Calculated properties

* (0001)-oriented beta-Si3N4 with surface concentrations of 6.0 NH2/nm2 and 6.0 NH/nm2, reaction N-H* + SiH3(NEt2) → N-SiH3* + HNEt2 (first ligand exchange), 1.50 nm² cell: HSE06-D3(BJ)//r²SCAN+rVV10 with a ωB97M-V cluster correction (remark: r2SCAN+rVV10 missed its lab check on barriers) transition-state energy above the adsorbed reactants 1.36 eV, transition state energy E_TS referenced to the non-interacting reactants 0.80 eV, ΔE‡_rev (adsorbed products → TS) 1.57 eV, overall barrier for reaction and desorption, taken as the largest uphill energy difference from any earlier to any later state 1.36 eV
* aminated monoclinic HfO2(001), with 3.8 bridging NH2 and 3.8 bridging OH per nm², then modified (added HCl: 1.9 per nm²), recoil ejection of HfCl from the surface, kick along the outward normal to the group HfCl as a whole with ligands that it shared with its neighbours, which has 6 Hf-O and 1 Cl-Hf bonds to the surface and whose Hf lies 3.18 Å below the highest atom, 1.06 nm² cell at 0 K: r²SCAN molecular dynamics (remark: not checked against measurements) kinetic energy left in the outward centre-of-mass motion of HfClO(OH) once free of the surface, estimated for a recoil of 31.5 eV 12.34 eV
* rhombohedral LaAlO3 (R-3c), N on O's site next to Sr on La's site, charge +2: DFT-r2SCAN (remark: such values missed their lab check) initial-state O 1s core-level shift (ΔBE) from pristine bulk for one atom in the shell 3.3 Å from the defect center, ranked 2nd of the shell's 3 site classes by decreasing value 0.44 eV, initial-state O 1s BE shift vs. pristine bulk (one atom at 3.3 Å from the defect center, highest-valued of 3 distinct environments there) 0.71 eV, initial-state O 1s core-level shift ΔE_B with respect to the perfect crystal for the atom at 3.5 Å from the defect centre 0.47 eV, initial-state O 1s core-level shift ΔE_B with respect to the perfect crystal for the atom at 3.6 Å from the defect centre 0.01 eV, initial-state O 1s core-level shift ΔE_B with respect to the perfect crystal for the atom at 3.7 Å from the defect centre 0.06 eV, initial-state O 1s core-level shift ΔE_B with respect to the perfect crystal for the atom at 3.8 Å from the defect centre 0.64 eV
* outdiffusion of atomic fluorine at the silicon/titanium-terminated Ti5Si3(0001) surface, the most weakly bound atom of an adsorbed layer of 4.2 F atoms/nm² (2 per cell), with the others left on the surface, from its most stable site 2.15 to 4.3 Å deep to that up to 2.15 Å deep: rev-vdW-DF2 (remark: not checked against measurements) overall energy barrier without zero-point correction 2.20 eV, zero-point vibrational energy (ZPVE) correction to the barrier height 0 eV, preexponential factor A at 300 °C 3.1e+12 s⁻¹
* decomposition of surface-bound MoOF4 to surface-bound MoF4 and O on Mo(110) with 10.7 coadsorbed H atoms per nm², 1.12 nm² cell: rev-vdW-DF2 (remark: this method missed its lab check on clean surfaces' barriers) intrinsic activation energy of the surface step, from the adsorbed reactant 0.26 eV, transition-state level on the energy profile, with the gas-phase reactant as zero -2.69 eV, E_TS(covered) − E_TS(clean), both relative to the gas phase 0.78 eV
* amorphous In-Ga-Zn oxide (In:Ga:Zn = 1:1:4), H atom (neighbours Zn at 1.63 Å (which has 3 O), Ga at 1.85 Å (4 O); nearest O at 2.50 and 2.60 Å) at an O vacancy with one H 3.8 Å away (charge -1; as H on metal; the missing O was bonded to 1 In, 1 Ga and 2 Zn; the metals nearest to the vacant site are Zn at 1.6 Å, In at 1.6 Å, Zn at 2.1 Å, Zn at 2.4 Å and Ga at 2.9 Å): LAK on r²SCAN geometries (remark: such values missed their lab check, which had only other elements; a learned potential made the glass; it may ionize in a larger cell; metals trap two of the electrons, and in HSE06 such forms are almost never as stable as charge +1) ²H quadrupole coupling constant C_Q 0.051 MHz, electric-field-gradient (EFG) asymmetry η 0.65
* GaN/SiO2 heterostructure formed on the polar surfaces of GaN, O atom (bonded to 2 Si at 1.56 to 1.66 Å with an angle of 168°; 2.4 Å from the defect's centre; 3.2 Å into the amorphous SiO2 from the interface at the Ga face (0001) of GaN) at an O vacancy (charge +2; 2.5 Å into the amorphous SiO2 from the interface at the Ga face (0001) of GaN) in a stack: PBEsol ΔSCF on HSE06 geometries (remark: atoms' shifts narrowly missed their lab check; one small model of the interface; a bond of the stack has broken; this charge may be bound only by the small cell) change in the same atom's O 1s binding energy on introducing the defect 2.18 eV, initial-state term of ΔE_B(O 1s) relative to the same atom in the defect-free model 2.29 eV, final-state contribution to the O 1s core-level shift relative to the same atom without the defect -0.11 eV
* InP (F-43m), interstitial H at the In core of the perfect 60° dislocation, Burgers vector 1/2⟨110⟩, line along ⟨110⟩, glide plane (111), core structure: glide set, with a 5/7 ring and a single period, one defect per 16.7 Å of line: DFT-r2SCAN (remark: this method missed its lab check in Si; includes the potential of a charged line, which depends on the cell) E_b to the dislocation (q = +1, E_b > 0 attractive) 0.48 eV, E_b to the dislocation (q = -1, E_b > 0 attractive) 1.41 eV
* Hf (P63/mmc), Rh migration by the vacancy mechanism, on Hf's site, paired with a vacancy of Hf: PBEsol on r²SCAN geometries (remark: not checked against measurements) in-plane migration barrier, (001) plane 0.78 eV, upper-bound activation energy for migration in three dimensions 0.78 eV, maximum saddle-point energy of the dopant-moving jumps, with the lowest dopant–vacancy pair as zero 0.78 eV, binding energy of the solute–vacancy pair (positive values mean binding) 0.11 eV
* free film of α-PbO2-type (Pbcn) TiO2, with water at a chemical potential of -1.0 eV from a free molecule's energy at 0 K, from bulk and surface energies alone: r²SCAN on r²SCAN+rVV10 geometries (remark: the same calculation in r2SCAN+rVV10 missed its lab check; probably wrong, as the bulk phases come out in the wrong order) thickness above which it is more stable than the rutile (P42/mnm) phase (at that phase's density) 3.1 nm
* a shorted capacitor of wurtzite Zn0.67Mg0.33O (0001) between Mo(110) electrodes, 8 cation planes thick, ordered alloy with zigzag chains of the rarer cation, bcc Mo strained to fit the film, single domain, planes counted from the interface that the polarization points away from: r²SCAN+rVV10 (remark: not checked against measurements; the electrode is strained by up to 5.3%; an interface reacted) layer-resolved density of states at E_F for cation layer 7 0.0064 per eV per cation, layer-resolved density of states at E_F for cation layer 8 0.056 per eV per cation
* lone Pt adatom at a step of Al(100) whose edge runs along a close-packed row: transition-state theory on PBEsol with r²SCAN+rVV10's prefactor (remark: the same calculation in r2SCAN+rVV10 missed its lab check on barriers; the prefactor is assumed, and may be tenfold off) step-edge diffusion hop rate per path along the lower side of the step at 25 °C 0.22 s⁻¹, step-edge diffusion hop rate per path along the lower side of the step at 100 °C 99 s⁻¹, step-edge diffusion hop rate per path along the lower side of the step at 250 °C 100000 s⁻¹, step-edge diffusion hop rate per path along the lower side of the step at 400 °C 4.8e+06 s⁻¹